Calculated properties

Calculations on a hexagonal aluminum nitride (11-20)/cubic gallium phosphide (110) stack with r²SCAN+rVV10 yield a work of interfacial separation of 1.18 J/m^2, a minimum interfacial distance of 1.82 Å and an interfacial dipole of -1.00 eV.

Calculations on a cubic strontium titanate (110)/tetragonal AlGaAs2(100) [zincblende (110)] stack with r²SCAN+rVV10 yield a work of interfacial separation of 1.72 J/m^2, a minimum interfacial distance of 1.81 Å and an interfacial dipole of -1.64 eV.

Calculations on a cubic lanthanum oxide (110)/cubic zinc selenide (110) stack with r²SCAN+rVV10 yield a work of interfacial separation of 1.21 J/m^2, a minimum interfacial distance of 1.93 Å and an interfacial dipole of -2.79 eV.

With r²SCAN+rVV10, we obtain for a rhombohedral KLaO2(10-14)/tetragonal tin monoxide (001) stack a work of interfacial separation of 0.293 J/m^2, a minimum interfacial distance of 3.65 Å and an interfacial dipole of -0.335 eV.